formula, symmetry, case, theory, VBM depth below vacuum [eV]
CoO(OH), "R3m, no. 160", "(11-20)-oriented surface, non-spin-polarized", r2SCAN+rVV10, 5.39